First-principles data

Crystal, Case, Theory, Remark, Passivation reaction energy (negative if exothermic) exchanging atoms with H2 molecules and F2 molecules (Fermi level at mid-gap of 4H-SiC) [eV], Passivation reaction energy (negative if exothermic) from HF (Fermi level at mid-gap of 4H-SiC) [eV]
O vacancy with added H and F near the interface of SiO2 on the polar faces of 4H-SiC, "0.9 Å into the amorphous SiO2 from interface 1, the Si face, (0001), of 4H-SiC against SiO2", r2SCAN, one site in one model; its depth differs with its charge; not checked against measurements, -3.88, -1.07